| compound | symmetry | system | functional | remark | result |
|---|---|---|---|---|---|
| an isolated pair of neutral Mo and Bi atoms | - | lowest electronic state found, relative to the separate atoms | scalar-relativistic LDA | not checked against measurements | interaction energy (0.9 Å apart) 468.9 eV; interaction energy (1 Å apart) 298.3 eV; interaction energy (1.1 Å apart) 195.1 eV |
| sapphire (aluminium oxide) | - | Ge<sub>Al</sub>, charge -2, spin 1/2, about C3 symmetry, nucleus: O with 3 Al at 1.78 to 1.86 Å, 2.73 Å from the atom with the most spin, mean of 3 alike | r2SCAN on HSE06 geometries | this charge is never the stable one | quadrupole coupling eQVzz/h of ¹⁷O 3.22 MHz; net spin on the atom (in its Voronoi cell) 0.043 electrons |
| gaseous BI | - | name: boron monoiodide | ωB97X-D3(BJ) | - | B-I distance 2.118 Å |
| beta-tungsten monoboride | Cmcm | - | LAK | not checked against measurements | ballistic conductance per area (across the (001) plane) 1.22 ×10¹⁵ S/m²; ballistic conductance per area (across the (100) plane) 0.913 ×10¹⁵ S/m²; ballistic conductance per area (across the (010) plane) 0.976 ×10¹⁵ S/m²; ballistic conductance per area (across the (110) plane) 0.933 ×10¹⁵ S/m²; ballistic conductance per area (across the (101) plane) 1.04 ×10¹⁵ S/m²; ballistic conductance per area (across the (011) plane) 1.19 ×10¹⁵ S/m² |
| wurtzite GaN with In on 8.33% of the cation sites | - | (0001) film at -2% biaxial strain, one quasi-random Ga44In4N48 cell | LDA | not checked against measurements | static permittivity perpendicular to c (at fixed strain) 9.51; static permittivity along c (at fixed strain) 10.78 |
| substitutional F at the O site in a-InGaZnO with In:Ga:Zn = 3:1:1 | - | relative to half a molecule each of F<sub>2</sub> and O<sub>2</sub>, electron chemical potential at the CBM, O site originally bonded to In at 2.09, 2.12 and 2.15 Å | HSE06 (relaxed in HSE06) | a learned potential made the glass; not checked against measurements; one site in one model | formation energy (charge +1) -1.66 eV |
| gaseous ClCN | - | name: cyanogen chloride | ωB97M-V without VV10//ωB97X-D3(BJ) | - | dipole moment 3.00 D; mean static electronic polarizability 4.57 Å³ |
| InGaZnO<sub>4</sub> in a low-density amorphous state at 4.75 g/cm³ | - | O atom (neighbours Zn at 1.96 Å (which has 3 O), In at 2.09 Å (5 O), In at 2.12 Å (5 O); 3.19 Å from the defect) at interstitial H (charge -1; as H on metal; nearest metals Zn at 1.6 Å, Zn at 1.7 Å, Ga at 3.7 Å, In at 3.8 Å and Zn at 3.9 Å) | r2SCAN ΔSCF | not checked against measurements; a learned potential made the glass; usually not the lowest form at this charge; includes a lasting rearrangement of the glass; without the cell's charged background, about 0.2 eV higher per unit of positive charge | core-level O 1s binding-energy shift (relative to its element's mean in the defect-free film) -0.94 eV |
| Lu-substituted wurtzite Al<sub>0.67</sub>Sc<sub>0.33</sub>N (16.7% cation-site substitution) | - | zero stress, one Al<sub>24</sub>Sc<sub>16</sub>Lu<sub>8</sub>N<sub>48</sub> SQS supercell, best unconstrained minimum-energy path found for switching 48 f.u. | r2SCAN+rVV10 | not checked against measurements | switching barrier 43.1 meV per formula unit |
| gas-phase reaction Rh(MeCp)(chd) → Rh(cyclo[CH2CHCHCHCHCH])(MeCp) + H | - | chd: 1,3-cyclohexadiene | a collision-limit estimate on PBE0-D3(BJ) with Lindemann falloff | not checked against measurements | log10 of an upper bound on the rate constant in s⁻¹ (300 °C, in 100 Pa of N2) -13.1 |
| gas-phase ion-pair formation e⁻ + Hf(NMe2)2(NEtMe) → Hf(NMe2)(NEtMe)⁺ (rearranged) + NMe2⁻ + e⁻ | - | - | PBE0-D3(BJ)//ωB97X-D3(BJ) | not checked against measurements | thermochemical threshold energy at 0 K 8.76 eV |
| gaseous TiCp2Me⁺ | - | singlet, cation of: bis(cyclopentadienyl)(methyl)titanium | ωB97X-D3(BJ) | - | zero-point energy 5.661 eV |
| isolated neutral Ar–Tc atom pair | - | lowest-energy state found, with respect to the isolated atoms | scalar-relativistic PBE0 | not checked against measurements | interaction energy (0.25 Å apart) 8296.2 eV; interaction energy (0.3 Å apart) 5489.0 eV; interaction energy (0.35 Å apart) 3821.3 eV; interaction energy (0.4 Å apart) 2657.5 eV; interaction energy (0.45 Å apart) 1899.5 eV; interaction energy (0.5 Å apart) 1400.0 eV |
| the gas-phase reaction Ge(NEtMe)4 + NH3 → Ge(NH2)(NEtMe)3 + HNEtMe | - | - | PBE0-D3(BJ) | not checked against measurements | reaction enthalpy at 298 K 7.7 kJ/mol; reaction entropy at 298 K and 1 bar 57 J/(mol K) |
| one Cr atom on free-standing pristine monolayer 1T-HfSe2 | - | where it lands, in a periodic sheet of 48 atoms | r2SCAN+rVV10 | - | highest filled level relative to the vacuum (on the atom's side) -4.80 eV; lowest empty level relative to the vacuum (on the atom's side) -4.71 eV |
| orthorhombic (oIII, Pca2_1) HfO<sub>2</sub> with 3.12% of its oxygen sites left vacant without charge compensation | - | monodomain (111) film under +2% biaxial epitaxial strain, Hf<sub>32</sub>O<sub>62</sub> cell, long axis along 1, polarization (relative to fluorite) along 3 | PBEsol | not checked against measurements | elastic constant C11 323 GPa; elastic constant C22 365 GPa; elastic constant C33 350 GPa; elastic constant C23 111 GPa; elastic constant C13 89 GPa; elastic constant C12 117 GPa |
| bare TiN(100) | - | reaction RuO4 → RuO3* + O* at a full inhibitor layer of butanal (bound by butanal → C4H7O* + ½ H2; 5.6 per nm²), 1.78 nm² cell, gas at 10 Pa | transition-state theory on rev-vdW-DF2//r2SCAN+rVV10 | not checked against measurements; a higher saddle may lie on the way; each molecule is taken to wait as the bound ion; from a constrained structure, not a true saddle; its electronic state is in doubt; the inhibitors move aside, over an unknown barrier; the top may be a constrained point on the way into the layer; with estimated vibrations | log10 of the reaction probability per collision (250 °C) -5.1 |
| cleavage of the Si–O bond by NH<sub>3</sub> in water for the Si(OH)<sub>2</sub>F-OSi(OH)<sub>3</sub> cluster model of SiO<sub>2</sub> | - | plus 3 explicit H2O, etchant conc. 1 M, proceeding associatively | LC-ωPBE-D3(BJ)/SMD//B3LYP-D4 | this method missed its lab check; the change with temperature is unreliable | log10 of the Eyring rate per bond in s⁻¹ (80 °C, 1 mol/L of etchant) -1.4 |
| loss of one H atom from adsorbed CH<sub>3</sub>N(CH)CH<sub>3</sub> to the Co(0001) surface, leaving CH<sub>3</sub>N(C)CH<sub>3</sub>* and H* | - | - | harmonic transition-state theory on optB88-vdW//rev-vdW-DF2 | the same calculation in rev-vdW-DF2 missed its lab check on barriers | log10 of the backward rate constant in s⁻¹ (300 °C, per site at unit coverages) 5.1 |
| hydroxylated (101) surface of α-cristobalite SiO<sub>2</sub>, 4.9 OH nm⁻², all single silanols | - | reaction O-Ta(NMe2)4* + H → O-Ta(NMe2)3* + HNMe2 (ligand's removal by a hydrogen atom; following O-H* + Ta(NMe2)5 → O-Ta(NMe2)4* + HNMe2; the grafted Ta is bonded to one O of the surface), slab model with a 1.63 nm² lateral cell | rev-vdW-DF2//r2SCAN+rVV10 | not checked against measurements | reaction energy (from the separated reactants to the separated products, at the best site found) -1.01 eV |
| gaseous AlCl(AsH3) | - | name: (arsine)chloroaluminium | ωB97M-V//ωB97X-D3(BJ) | - | ground-state spin multiplicity 1 |
| the gas-phase reaction BiCl3 + HF → BiFCl2 + HCl | - | - | transition-state theory on CCSD(T)//PBE0-D3(BJ) | not checked against measurements; the barrier from the reactants' complex may be much higher | log10 of the rate per molecule in s⁻¹ under 100 Pa of the co-reactant (200 °C) -2.2; log10 of the rate per molecule in s⁻¹ under 100 Pa of the co-reactant (300 °C) -1.2; log10 of the rate per molecule in s⁻¹ under 100 Pa of the co-reactant (400 °C) -0.6 |
| amorphous Ga-Zn-O with Ga:Zn = 1:5 | - | Zn atom (bonded to 3 O; to 4 O without the defect; 2.79 Å from the defect) at an O vacancy holding two H (charge 0; as two H on metals; the missing O was bonded to 4 Zn; nearest metals Zn at 1.7 Å, Zn at 1.8 Å, Zn at 2.8 Å, Zn at 2.9 Å and Zn at 3.7 Å) | HSE06 on r2SCAN geometries | such values missed their lab check; a learned potential made the glass | quadrupole coupling C_Q of ⁶⁷Zn 57.0 MHz |
| interstitial hydrogen at the commensurate interface between tetragonal-phase MoSi<sub>2</sub>(110) and silicon-terminated 3C-SiC(111) | - | 1 solute per 0.71 nm², 4:9 surface unit cell match, twist angle 0.1°, SiC strain -2% and -2.3% | RPBE | not checked against measurements; an idealized interface, with no sites tried inside the SiC | segregation energy from an interstitial site in bulk MoSi2 (negative if bound) (most stable site) -1.21 eV |